{"compound": "ordered In0.6Al0.4P0.8Sb0.2", "space_group": "Cm, #8", "system": "neutral indium-on-aluminum antisite (In_Al) (next to 3 P and 1 Sb), relative to the pure elements, supercell of 30 atoms", "method": "DFT (r2SCAN)", "formation energy [eV]": 0.19}
{"compound": "TiTaMoIr(110) surface", "space_group": "F-43m, #216", "system": "8.9 Å thin film", "method": "BEEF-vdW", "density of states within about 0.2 eV of the Fermi level [states/eV per atom]": 0.733}
{"compound": "ordered K0.5Na0.5MgP", "space_group": "P4mm, #99", "system": "neutral potassium-on-sodium antisite (K_Na), relative to the pure elements, supercell of 24 atoms", "method": "DFT (LDA)", "formation energy [eV]": -0.24}
{"compound": "CaYTeSe", "space_group": "R3m, #160", "method": "PET-OMAD-S (machine-learned potential)", "bulk modulus [GPa]": 55}
{"compound": "Y2Pd6B", "space_group": "P4/mmm, #123", "system": "neutral palladium vacancy defect (Vac_Pd) (13-fold site), relative to the pure elements, supercell of 36 atoms", "method": "DFT (r2SCAN)", "formation energy [eV]": 1.98}
{"compound": "La2Zn7Ga", "space_group": "P-4m2, #115", "system": "neutral lanthanum vacancy defect (Vac_La), 30-atom host supercell", "method": "DFT (r2SCAN)", "density of states within about 0.4 eV of the Fermi level [states/eV per atom]": 0.496}
{"compound": "In8N5As3", "space_group": "P3m1, #156", "system": "neutral nitrogen vacancy defect (Vac_N) (site 1 of 5), relative to the pure elements, supercell of 48 atoms", "method": "PET-OMat-S (machine-learned potential)", "formation energy [eV]": 0.18}
{"compound": "tetracalcium trialuminate", "space_group": "I-43m, #217", "system": "mercury atom occupying an aluminum lattice site (Hg_Al), substituted fraction x = 1/12", "method": "DFT-PBEsol", "net spin moment of the cell [μB]": 0.999, "largest spin moment on one atom [μB]": 0.131}